Computed values

A recoiling In atom in InP (F-43m) (bonded to 4 P, 144-atom cell at 0 K, kicked along [0.34 0.92 -1], 49° from pointing at a bonded neighbour, on a line that passes 1.0 Å from the In atom 4.0 Å ahead, one trajectory after a recoil of 14.3 eV) was studied in RPBE on r2SCAN geometries (remark: not checked against measurements), where its energy stored in the relaxed damage equals 4.85 eV.
Within RPBE on r2SCAN geometries, a recoiling Al atom in AlSb (F-43m) (bonded to 4 Sb, 144-atom cell at 0 K, kicked about 3° off [110], 38° from pointing at a bonded neighbour, on a line that passes 0.2 Å from the Al atom 4.4 Å ahead, one trajectory after a recoil of 11.9 eV) (remark: not checked against measurements) is found to have an energy stored in the relaxed damage of 2.25 eV.
Within RPBE on r2SCAN geometries, a knocked-on gallium atom in GaSb (F-43m, no. 216) (7.57 eV PKA bonded to 4 Sb, 144-atom supercell, 0 K, recoil along [0.27 -0.77 1], 48° from the direction to a bonded neighbor, impact parameter 1.1 Å relative to the Ga atom 4.2 Å ahead, single trajectory) (remark: not checked against measurements) is found to have an energy stored in the relaxed damage of 3.14 eV.
Within DFT-r2SCAN, a knocked-on nitrogen atom in GaN (P63mc, no. 186) (hexagonal wurtzite lattice, struck atom bound to 4 gallium atoms, cell of 192 atoms at 0 K, knocked towards one of them at roughly 3° to the bond line, 3° from heading straight for a bonded atom and 71° from the hexagonal axis, initial line of flight missing the gallium atom 1.9 Å ahead by 0.1 Å, a single recoil of 29.7 eV) (remark: not checked against measurements) is found to have an energy stored in the relaxed damage of 8.17 eV.
A knocked-on nitrogen atom in BN (F-43m, no. 216) (29.7 eV PKA bonded to 4 B, 184-atom supercell, 0 K, recoil along [1 0.08 0.09], 55° from the direction to a bonded neighbor, impact parameter 0.5 Å relative to the N atom 3.6 Å ahead, single trajectory) was studied in PBEsol on r2SCAN geometries (remark: not checked against measurements), where its energy stored in the relaxed damage equals 14.84 eV.
A knocked-on oxygen atom in InGaZnO4 (layered, Ga/Zn-ordered structure, axes b < a < c, bonded to 3 In and 1 Zn, 182-atom cell at 0 K, kicked along [-0.74 1 -0.52], 51° from pointing at a bonded neighbour, on a line that passes 0.7 Å from the Ga atom 3.8 Å ahead, one trajectory after a recoil of 17.2 eV) was studied in HSE06 on r2SCAN geometries (remark: not checked against measurements; may depend on the k-points and the cell's size), where its energy stored in the relaxed damage equals 6.18 eV.
Within RPBE on r2SCAN geometries, a knocked-on carbon atom in SiC (P63mc, no. 186) (polytype 4H, site: one of the inequivalent positions, coordination: 4 Si, cell: 192 atoms at 0 K, recoil direction: [0.45 0.55 -1 0.12], angle to bonded-neighbor direction: 26°, impact parameter: 0.8 Å to C lying 3.0 Å ahead, recoil energy: 51.4 eV, one run) (remark: not checked against measurements) is found to have an energy stored in the relaxed damage of 8.58 eV.
A knocked-on tellurium atom in Sb2Te3 (tetradymite structure, 6-fold coordinated by Sb, 140-atom supercell at 0 K, r2SCAN+rVV10 lattice constants, recoil ~3° from [10-10] and 36° from a bond direction, impact parameter 1.9 Å with the Sb atom 2.6 Å ahead, single trajectory at 10.9 eV recoil energy) was studied in PBEsol on r2SCAN geometries (remark: not checked against measurements), where its energy stored in the relaxed damage equals 1.00 eV.
A recoiling P atom in GaP (F-43m) (bonded to 4 Ga, 144-atom cell at 0 K, kicked along [0.75 0.4 1], 54° from pointing at a bonded neighbour, on a line that passes 1.3 Å from the P atom 3.6 Å ahead) was studied in r2SCAN molecular dynamics (remark: not checked against measurements), where its energy stored in the relaxed damage (after a recoil of 14.3 eV) equals 3.68 eV, its energy stored in the relaxed damage (after a recoil of 18.8 eV) equals 7.13 eV and its energy stored in the relaxed damage (after a recoil of 20.6 eV) equals 7.70 eV.
A knocked-on aluminum atom in AlAs (F-43m, no. 216) (10.9 eV PKA bonded to 4 As, 144-atom supercell, 0 K, recoil along [-1 1 0.2], 43° from the direction to a bonded neighbor, impact parameter 0.6 Å relative to the Al atom 4.0 Å ahead, single trajectory) was studied in RPBE on r2SCAN geometries (remark: not checked against measurements), where its energy stored in the relaxed damage equals 4.71 eV.
Within RPBE on r2SCAN geometries, a knocked-on arsenic atom in ordered In0.5Ga0.5As (CuAu-ordered zinc blende structure, bonded to 2 Ga and 2 In, 144-atom cell at 0 K, kicked along [1 -0.15 -0.7], 42° from pointing at a bonded neighbour, on a line that passes 1.1 Å from the As atom 4.2 Å ahead, one trajectory after a recoil of 15.7 eV) (remark: not checked against measurements) is found to have an energy stored in the relaxed damage of 4.79 eV.
Within DFT-r2SCAN, a knocked-on oxygen atom in HfO2 (m-phase (baddeleyite, a < b < c, β = 99°), PKA coordinated by 3 Hf, 192 atoms, T = 0 K, recoil along [0.28 -0.91 -1] at 45° to a bonded-neighbour direction, passing 0.3 Å from the O atom 2.5 Å downrange, one trajectory, E_PKA = 39.1 eV) (remark: not checked against measurements) is found to have an energy stored in the relaxed damage of 5.08 eV.